CHGNet 0.3.0 (machine-learned potential) gives Hf2SeSF4 (P4/mmm) (shear strain of +5.4% between the [001] and [110] directions) a total energy per atom referenced to zero strain of 3.817 meV/atom and a τ_shear of 0.979 GPa.
PET-OMAD-S (machine-learned potential) gives Pb3SnSeTe3 (P4/mmm) (-1% [110] uniaxial strain) a total energy per atom referenced to zero strain of 1.157 meV/atom and a uniaxial stress σ (positive in tension) of -1.199 GPa.
GGA-PBEsol predicts that In3P2As (Cc) (+0.5% [001] uniaxial strain) has a total energy per atom referenced to zero strain of 0.143 meV/atom and a uniaxial stress σ (positive in tension) of 0.410 GPa.
EAM (force field) gives TaW6Mo (P2/m) (-1% biaxial strain parallel to (001)) a total energy per atom referenced to zero strain of 5.232 meV/atom and an average in-plane stress (tensile positive) of -5.269 GPa.
bond-order (force field) gives CdZnTe2 (R3m) (+1% biaxial strain parallel to (0001)) a total energy per atom referenced to zero strain of 1.756 meV/atom and an average in-plane stress (tensile positive) of 0.875 GPa.
PET-MAD-S 1.6 (machine-learned potential) predicts that AuCu3Sn4 (Pmma) (-2% biaxial strain parallel to (001)) has a total energy per atom referenced to zero strain of 5.466 meV/atom and an average in-plane stress (tensile positive) of -2.238 GPa.
r²SCAN gives L12 MnNi3 (+0.5% biaxial strain parallel to (111)) (remark: doubtful: it includes the strain energy of another functional's geometry) a total energy per atom referenced to zero strain of -2.988 meV/atom.
LDA predicts that an isolated sheet of Sn2Ge2S4TeSe3 (in-plane εxx = εyy = -1.6%) has a total energy per atom referenced to zero strain of 6.283 meV/atom and a mean in-plane 2D stress (positive = tensile) of -1.633 N/m.
SevenNet-l3i5+D3(BJ) (machine-learned potential) gives NaBaCeSbO6 (F-43m) (-1.5% [111] uniaxial strain) a total energy per atom referenced to zero strain of 1.021 meV/atom and a uniaxial stress σ (positive in tension) of -1.748 GPa.
LDA gives 2H-MoTe2 (P63/mmc) (+2% biaxial strain parallel to (0001)) a total energy per atom referenced to zero strain of 9.267 meV/atom and an average in-plane stress (tensile positive) of 3.132 GPa.
SevenNet-l3i5+D3(BJ) (machine-learned potential) predicts that Pb2HfZrO6 (R3m) (+1.2% biaxial strain in the (11-20) plane) has a total energy per atom referenced to zero strain of 2.812 meV/atom and an average in-plane stress (tensile positive) of 2.500 GPa.
GGA-PBEsol gives MnSnO3 (R3c) (-1% biaxial strain parallel to (0001)) a total energy per atom referenced to zero strain of 2.248 meV/atom and an average in-plane stress (tensile positive) of -3.033 GPa.
GGA-PBE predicts that Cd4HgS2Te3 (Cm) (+2% biaxial strain parallel to (100)) has a total energy per atom referenced to zero strain of 4.401 meV/atom and an average in-plane stress (tensile positive) of 1.183 GPa.
GGA-PBE gives SnGe9Si6 (P3m1) (+1% [0001] uniaxial strain) a total energy per atom referenced to zero strain of 0.914 meV/atom and a uniaxial stress σ (positive in tension) of 1.270 GPa.
MACE-MPA-0 (machine-learned potential) predicts that an isolated sheet of FeGa2S4 (in-plane εxx = εyy = +0.75%) has a total energy per atom referenced to zero strain of 0.723 meV/atom and a mean in-plane 2D stress (positive = tensile) of 1.007 N/m.
PET-OMat-S (machine-learned potential) gives CuAu-type GaInAs2 (+0.5% biaxial strain parallel to (001)) a total energy per atom referenced to zero strain of 0.337 meV/atom and an average in-plane stress (tensile positive) of 0.399 GPa.